avogadrite (KBF4) (Pnma), (100) surface, 13.0 Å film
functional: HISS
electron affinity: 0.43 eV

indium(III) telluride (In2Te3) (R-3c, #167), (10-11)-oriented surface, 6.1-Å-thick slab
functional: PBEsol
electron affinity: 4.63 eV

CoMoO6Te, neutral O-site vacancy (1-fold site) in a sheet, 36-atom supercell
functional: HSE06
remark: not the ground state; doubtful
electron affinity: 4.28 eV

delafossite CuO2Sc(11-20) (R-3m, #166), 6.4-Å-thick slab
functional: r²SCAN
electron affinity: 1.78 eV

strontium orthogermanate (Sr2GeO4) (Fddd, #70), (010)-oriented surface, 13.0-Å-thick slab
functional: OFR2
electron affinity: 2.38 eV

gallium phosphide (GaP) (P4_2/mnm, #136), (001)-oriented surface, 5.8-Å-thick slab
functional: PBEsol+D3
electron affinity: 4.72 eV
experiment: GaP (F-43m): electron affinity = 4 eV (300 K)

ordered GeS0.5Te0.5(11-20) (R3m, #160), 4.0-Å-thick slab
functional: optB86b-vdW
electron affinity: 4.09 eV

CsKO(001) (C2/m, #12), 13.5-Å-thick slab
functional: LDA
electron affinity: 1.64 eV

ordered InSe0.75S0.25 (Pm, #6), two-dimensional crystal, number of layers: 1
functional: r2SCAN+rVV10
remark: doubtful
electron affinity: 4.32 eV

SrLaAsS (R3m), (11-20) surface, 8.6 Å film
functional: HSE06
electron affinity: 2.48 eV

Ca5Pb3(10-11) (P6_3/mcm, #193), 10.4-Å-thick slab
functional: HSE06
electron affinity: 2.76 eV

Cl4Cs2I2Te(101) (I4/mmm, #139), 18.8-Å-thick slab
functional: optPBE-vdW
electron affinity: 3.88 eV

Al2PAs (Pmn21), (100) surface, 7.9 Å film
functional: PBEsol+D3(BJ)
electron affinity: 3.77 eV

AsAu2RbS4(100) (I222, #23), 9.3-Å-thick slab
functional: PBEsol
electron affinity: 4.35 eV

lead dioxide (PbO2) (Pnma, #62), (001)-oriented surface, 5.6-Å-thick slab
functional: HSE06
electron affinity: 7.12 eV

BaAl2Te4 (P4/nbm), (100) surface, 4.2 Å film
functional: r2SCAN+D3(BJ)
electron affinity: 3.01 eV

As2SiSr(110) (I-42d, #122), 12.6-Å-thick slab
functional: HSE06
electron affinity: 2.82 eV

Al2In3P3Sb2(010) (Cm, #8), 6.3-Å-thick slab
functional: PBEsol
electron affinity: 4.82 eV

CsF6HgLi(11-20) (P312, #149), 5.5-Å-thick slab
functional: r²SCAN
remark: doubtful: the cells may differ in a second way, such as a distortion that only some of them made, so their differences needn't come from the stated change
electron affinity: 7.11 eV

ordered MgS0.5Se0.5(100) (Pmmn, #59), 5.6-Å-thick slab
functional: LDA
electron affinity: 4.73 eV

PtS6Sn2 (C2/m, #12), two-dimensional crystal, number of layers: 1
functional: HSE06@PBE
electron affinity: 4.61 eV

stannite-type Cu2GeHgTe4(100), 9.2-Å-thick slab
functional: r²SCAN
electron affinity: 4.81 eV

Cl4LiTl (C2/m, #12), two-dimensional crystal, number of layers: 1
functional: optB86b-vdW
electron affinity: 5.71 eV

Li4SrAs2 (R-3m), (11-20) surface, 4.4 Å film
functional: mBEEF
electron affinity: 2.19 eV